LDA run on CH7P7O4 in Pc, No. 7, under 3 GPa (remark: doubtful) finished: directional harmonic mean hole mass ⟨1/m_h*⟩⁻¹ = 1.165 m_0
r²SCAN run on Al2AsSb in R-3m, No. 166 (remark: doubtful: the gap is so narrow that the bands may be inverted) finished: directional harmonic mean hole mass ⟨1/m_h*⟩⁻¹ = 0.214 m_0
GGA-PBEsol run on Cu2ZnHfS4 in P-42m (remark: doubtful) finished: directional harmonic mean hole mass ⟨1/m_h*⟩⁻¹ = 1.136 m_0
r²SCAN+rVV10 run on Lu2MgO6Si in R-3, No. 148 (remark: doubtful) finished: directional harmonic mean hole mass ⟨1/m_h*⟩⁻¹ = 0.994 m_0
mTASK run on CH6BF4N3 in R3m, at 1 GPa (remark: doubtful) finished: directional harmonic mean hole mass ⟨1/m_h*⟩⁻¹ = 4.625 m_0
r²SCAN run on CdF6MgRb2 in Fm-3m, No. 225, (001) biaxial strain, ε_∥ = +2%, ε_⊥ = 0 (remark: doubtful: two programs disagree under PBEsol) finished: directional harmonic mean hole mass ⟨1/m_h*⟩⁻¹ = 2.895 m_0
HSE06+D3 run on C18H4F4N4Se4 in P-1, No. 2 (remark: doubtful) finished: directional harmonic mean hole mass ⟨1/m_h*⟩⁻¹ = 2.531 m_0
GGA-PBEsol run on orthorhombic SSn in Pnma, No. 62, (001) plane strained biaxially by +0.8% (remark: doubtful: it relaxed to a cell whose proportions differ from the given one's by over 8%) finished: directional harmonic mean hole mass ⟨1/m_h*⟩⁻¹ = 0.209 m_0, E(ε) − E(0) = 0.501 meV/atom, mean biaxial stress (tension positive) = 0.440 GPa; vs experiment: unstrained SSn (orthorhombic, Pnma): hole mass = 0.95 m_e (density-of-states)